Computed values

When an O atom (bonded to 1 In and 3 Zn at 1.99 to 2.25 Å) in a-InZnO (In:Zn = 1:3) (defect-free, quenched sample 3) is calculated with HSE06 on r2SCAN geometries (remark: such values missed their lab check; a learned potential made the glass), the ¹⁷O NMR quadrupolar coupling parameter C_Q is 1.69 MHz.

When an O atom (bonded to 2 In and 1 Ga at 1.87 to 2.41 Å) in amorphous InGaZnO_x (In/Ga/Zn molar ratio 3/1/1) (defect-free, quenched sample 3) is calculated with LAK on r2SCAN geometries (remark: such values missed their lab check; a learned potential made the glass), the ¹⁷O NMR quadrupolar coupling parameter C_Q is 3.70 MHz.

When an O atom (bonded to 2 In, 1 Ga and 1 Zn; 3.06 Å from the defect) at an O vacancy holding one H (charge +1; as H on metal; the missing O was bonded to 3 In; nearest metals In at 2.2 Å, In at 2.2 Å, In at 3.0 Å, Zn at 3.2 Å and In at 3.7 Å) in amorphous InGaZnO4 of low density (4.75 g/cm³) is calculated with r2SCAN (remark: such values missed their lab check; a learned potential made the glass), the ¹⁷O NMR quadrupolar coupling parameter C_Q is -3.19 MHz and the quadrupolar asymmetry is 0.70.

We ran r2SCAN on an O atom (bonded to 3 Ga; 2.68 Å from the defect) at an O vacancy holding one H (charge -1; as H on metal; the missing O was bonded to 3 Ga; nearest metals Ga at 1.7 Å, Ga at 1.9 Å, Ga at 2.2 Å, Ga at 2.7 Å and Ga at 3.2 Å) in amorphous-phase Ga<sub>2</sub>O<sub>3</sub> (remark: such values missed their lab check; a learned potential made the glass; metals trap two of the electrons, and in HSE06 such forms are almost never as stable as charge +1) and found that its ¹⁷O NMR quadrupolar coupling parameter C_Q is 5.81 MHz and its quadrupolar asymmetry is 0.59.